Simulation summary

At the r2SCAN+rVV10 level, a full inhibitor layer of acetic acid (bound by AcOH + OH* → C2H3O2* + H2O) on amorphous Al2O3 surface bearing 7.2 OH groups per nm² (5.4 molecules per nm² in a 1.11 nm² surface cell) (remark: one patch of a glass that a learned potential made; the full layer is unfavourable at 200 °C and 100 Pa; the slab has a lower form) shows a mean length of the O-Al bonds to the surface of 1.90 Å, a mean Bader charge of a molecule's largest adsorbed fragment of -0.87 e and a change in the cell's dipole moment from the uninhibited surface (positive if its positive end points outward) of 0.51 e Å.